Simulation summary

compound & symmetry & system & functional & remark & substitutional energy [eV] \\
\hline
In3Al3N2As4 & P3m1 & sulfur at the arsenic position (site 3 of 4), 1-in-12 replacement & HSE & doubtful: it includes the strain energy of another functional's geometry & -0.75 \\
MnCoGe & P6_3/mmc & vanadium at the germanium position, 1-in-12 replacement & r²SCAN & doubtful: it includes the strain energy of another functional's geometry & 1.14 \\
1T-SnSe2 & P-3m1 & Lu substituting for Sn, 1 in 9 & rVV10 & - & -2.58 \\
HfCrSi & Pnma & tantalum at the hafnium position, 1-in-8 replacement & MS1 & doubtful: it includes the strain energy of another functional's geometry & 0.53 \\
ZrNbAlC & P-3m1 & silicon at the aluminum position, 1-in-8 replacement & GGA-PBEsol & - & -0.43 \\
2H-stannic sulfide & - & tantalum at the tin position, 1-in-9 replacement & optB88-vdW & doubtful: it includes the strain energy of another functional's geometry & -1.68 \\
Cs2Mn3Te4 & Ibam & arsenic at the tellurium position, 1-in-16 replacement & r²SCAN+rVV10 & not the ground state; doubtful: it includes the strain energy of another functional's geometry & 1.36 \\
Nb2Mn3Pt & R-3m & gold at the platinum position, 1-in-4 replacement & GGA-PBEsol & - & 1.39 \\
Zr2WGe2 & P4/mbm & niobium at the zirconium position, 1-in-12 replacement & mBEEF & doubtful: it includes the strain energy of another functional's geometry & 1.00 \\
YCo2In & Pmma & silver at the indium position, 1-in-8 replacement & PET-OMat-S (machine-learned potential) & - & 0.20 \\
trirutile WV2O6 & - & arsenic at the vanadium position, 1-in-8 replacement & GGA-PBEsol & doubtful: the cell isn't fully relaxed & 3.87 \\
β-wolfram & - & substitutional magnesium (12-fold site), 1-in-32 replacement & GGA-PBEsol & - & 1.79 \\